Within harmonic transition-state theory on optB88-vdW//rev-vdW-DF2, the reaction OH* → H* + O* on Ru/Si-terminated CsCl-type RuSi(110) precovered with 13.4 O per nm² (0.97 nm² cell) (remark: the same calculation in rev-vdW-DF2 missed its lab check on clean surfaces' barriers; the surface itself rearranges; the layer rearranges into a lower form than its reference; the layer has a lower arrangement that the search missed; the barrier may be too high, as the path starts above the reactants' lowest state; counts from the reactant's rearranged layer; the top may be too high, as its layer is in a higher form than the reactant's; may include a further rebuilding of the surface) is found to have a log10(k$_{f}$/s⁻¹) at 200 °C of -7.8, a log10(k$_{f}$/s⁻¹) at 300 °C of -4.3 and a log10(k$_{f}$/s⁻¹) at 400 °C of -1.8.